Calculations on RuRh2Al4 (Cmmm) with PBEsol yield a density of states within about 0.2 eV of the Fermi level of 0.386 states/eV per atom, a shear modulus (Hill average) of 83.14 GPa, a Young's modulus (Hill average) of 215.2 GPa, a Poisson's ratio (Hill average) of 0.294, a longitudinal speed of sound in a polycrystal of 6.502 km/s and a transverse speed of sound in a polycrystal of 3.509 km/s.
Calculations on SrZrSO6 (P312) with MACE-MPA-0 (machine-learned potential) yield an energy of formation of -2.28 eV/atom.
Calculations on BeZnTe2 (R3m) with PBEsol (remark: without LO-TO splitting) yield a top optical phonon of 467 cm-1.
Calculations on In2SSe2 (Imm2) with PET-OMAD-S (machine-learned potential) yield a shear modulus (Hill average) of 13.68 GPa, a Young's modulus (Hill average) of 34.24 GPa, a Poisson's ratio (Hill average) of 0.251, a longitudinal speed of sound in a polycrystal of 2.856 km/s, a transverse speed of sound in a polycrystal of 1.646 km/s and an elastic Debye temperature of 180.1 K.
Calculations on Rb2PdSeS (C2/m) with LDA yield an energy of formation of -1.05 eV/atom.
Calculations on Hf3TiSe5Te3 (P3m1) with MS2 (remark: doubtful: it includes the strain energy of another functional's geometry) yield an energy of formation of -1.13 eV/atom.
With PET-MAD-S 1.6 (machine-learned potential), we obtain for MgScPtRh (F-43m) a shear modulus (Hill average) of 42.46 GPa, a Young's modulus (Hill average) of 114.6 GPa, an elastic constant C11 of 152.9 GPa, an elastic constant C12 of 113.7 GPa, an elastic constant C44 of 70.78 GPa and a Poisson's ratio (Hill average) of 0.349.
With PBEsol, we obtain for CaCl2 (Pbcn) an energy of formation of -2.45 eV/atom. As measured, CaCl2 (Pnnm) has a formation enthalpy of -795.8 kJ/mol.
With r2SCAN, we obtain for ZrMoSi6 (P4/mmm) an energy of formation of 0.12 eV/atom.
With LAK, we obtain for Sr2AgP (R-3m) a volume of 34.5 Å³/atom.
Calculations on YAlF6 (Fm-3m) (-1.5% biaxial strain in the (001) plane) with revTPSS yield an energy relative to the unstrained cell of 7.413 meV/atom and a mean in-plane stress, positive in tension of -4.250 GPa.
Calculations on BaGeSb (P-6m2) (using the BaGeAs cell parameters) with r2SCAN (remark: doubtful) yield a mean Fermi velocity of 7.253 10⁵ m/s.
Calculations on Hf3TaO (Pm-3m) (under uniaxial strain of +4.5% in the [110] direction) with HSE06 (remark: without LO-TO splitting) yield a top optical phonon of 519 cm-1.
With r2SCAN, we obtain for CaO ([110]–[001] shear strain: +3%) a lowest optical phonon at the zone centre (negative if imaginary) of 289.4 cm⁻¹.
Calculations on InAl2P3 (Cc) with r2SCAN yield a mean electronic relative permittivity of 8.012 and a long-wavelength refractive index (mean over directions) of 2.831.
With PBEsol, we obtain for InCdBiBr2Cl4 (C2) a static permittivity of 14.8.